Formula, Space group, Case, Functional, Remark, Formation energy [eV]
TiTa₃NbC₅, Cm, "neutral V_Ta center (site 3 of 3), 30-atom cell, from the pure elements", r2SCAN meta-GGA, -, 4.7
Cd₅ZnTe₆, Pm, "neutral V_Cd center (site 4 of 5), 24-atom cell, from the pure elements", PET-OMat-S (machine-learned potential), -, 2.4
In₄GaTe₃Se₂, C2/m, "neutral Ga_Se center, 30-atom cell, from the pure elements", HSE06 hybrid DFT, doubtful: it includes the strain energy of another functional's geometry, 0.5
Pd₆Ge₂S, P31m, "neutral V_Ge center, 27-atom cell, from the pure elements", r2SCAN meta-GGA, -, 1.4
Y₂PTe, R-3m, "neutral V_P center, 28-atom cell, from the pure elements", PET-MAD-S 1.6 (machine-learned potential), -, 4.1
GaAl₅PAs₅, R3, "neutral V_As center (site 3 of 3), 24-atom cell, from the pure elements", DFT (PBEsol), -, 3.8
Mg3Y2Si3N8, Pm, "neutral N vacancy (site 4 of 6), 32-atom cell, from the pure elements", r2SCAN meta-GGA, -, 3.7
ordered Ga₀.₇₅Al₀.₂₅As, R3m, "neutral V_Ga center (site 6 of 6), 48-atom cell, from the pure elements", PET-OMAD-S (machine-learned potential), -, 3.2
Ti₂TaMoS₈, Imm2, "neutral V_S center (site 1 of 4), 24-atom cell, from the pure elements", TM, doubtful: it includes the strain energy of another functional's geometry, 3.4
Ca6Au5Cu, C2/m, "neutral Cu-on-Au antisite (site 3 of 3), 36-atom cell, from the pure elements", SCAN+rVV10, doubtful: it includes the strain energy of another functional's geometry, 1.8
Al3BN2P2, P3m1, "neutral B-on-Al antisite (site 2 of 3), 32-atom cell, from the pure elements", DFT (PBEsol), -, 3.1
Pd₅CuSn₂, Pbam, "neutral Nᵢ center, 32-atom cell, from the pure elements", PET-MAD-S 1.6 (machine-learned potential), -, 2.7
Ba₂SiSe₅, Cm, "neutral V_Se center (site 3 of 4), 32-atom cell, from the pure elements", DFT (PBEsol), -, 0.2
TaNb2MoS8, Pmm2, "neutral Nb vacancy (site 1 of 2), 24-atom cell, from the pure elements", rVV10, -, 5.2
Ti6NiAl2, P-62m, "neutral Ti vacancy (13-fold site), 27-atom cell, from the pure elements", r²SCAN+rVV10, doubtful: it includes the strain energy of another functional's geometry, 3.0
TiV₃C₂P₂, P3m1, "neutral v_P center (next to 3 Ti and 3 V), 32-atom cell, from the pure elements", DFT (PBEsol), -, 2.6
In₃Ga₅Te₄Se₄, Pm, "neutral Se_Te center (site 4 of 4), 32-atom cell, from the pure elements", rVV10, -, -0.4
Cr₂GaSe₄, Fd-3m, "neutral V_Ga center, 28-atom cell, from the pure elements", r2SCAN meta-GGA, doubtful: it includes the strain energy of another functional's geometry, -0.3
Rb₃K₂AgSb₂, R-3m, "neutral V_Sb center, 32-atom cell, from the pure elements", DFT-LDA, doubtful, 3.0
Ti₃Ta₃C₄Si₂, P-3m1, "neutral V_Ta center (6-fold site), 48-atom cell, from the pure elements", r²SCAN+SOC, doubtful: it includes the strain energy of another functional's geometry, 5.7
MnIn₂GeO₆, R3, "neutral V_In center (site 2 of 2), 40-atom cell, from the pure elements", HSE06 hybrid DFT, doubtful: it includes the strain energy of another functional's geometry, 5.0
KMgAuSe₂, P2/c, "neutral V_Mg center, 30-atom cell, from the pure elements", optPBE-vdW, doubtful: it includes the strain energy of another functional's geometry, 3.9
Hf2TiN2O3, Amm2, "neutral Hf-on-Ti antisite, 48-atom cell, from the pure elements", HSE06 hybrid DFT, doubtful: two programs disagree under PBEsol, -1.0
Pd₁₂Ag₃Cu, P4/mmm, "neutral V_Pd center (site 2 of 5), 32-atom cell, from the pure elements", MACE-MPA-0 (machine-learned potential), -, 1.1
MgSc₂GeO₆, R3, "neutral Mg_Sc center (site 1 of 2), 40-atom cell, from the pure elements", MACE-MPA-0 (machine-learned potential), -, 3.4
PdNi5Se8, I-4m2, "neutral Ni vacancy (4-fold site), 28-atom cell, from the pure elements", HSE06 hybrid DFT, doubtful: it includes the strain energy of another functional's geometry, 0.4
Hf4NbCN4, Cm, "neutral O interstitial, 30-atom cell, from the pure elements", HSE06 hybrid DFT, doubtful: it includes the strain energy of another functional's geometry, -0.4
ScPtAl, Pnma, "neutral Sc_Pt center, 24-atom cell, from the pure elements", HSE06 hybrid DFT, doubtful: it includes the strain energy of another functional's geometry, 4.7
ordered Zr₀.₆₂₅Ti₀.₃₇₅N, P2/m, "neutral Zr_Ti center (site 2 of 3), 32-atom cell, from the pure elements", MACE-MPA-0 (machine-learned potential), -, 0.1
Al₅BN₃As₃, P3m1, "neutral V_Al center (site 5 of 5), 48-atom cell, from the pure elements", vdW-DF3-opt1, doubtful: it includes the strain energy of another functional's geometry, -0.3
Ta₂Ge, I4/mcm, "neutral Nᵢ center, 24-atom cell, Ta-rich", DFT (PBEsol), -, -0.6
Sn3Ge9Si2, P1, "neutral Sn-on-Ge antisite (site 5 of 9), 28-atom cell, from the pure elements", HSE06 hybrid DFT, doubtful: it includes the strain energy of another functional's geometry, 0.2